First-principles data

DFT (r2SCAN) gives monoclinic In3AlN3As (Cm) (using the In3AlN3P cell parameters) a mean distance to the nearest neighbour of 2.057 Å and a mean distance from the As site to its 4 nearest neighbours of 2.465 Å.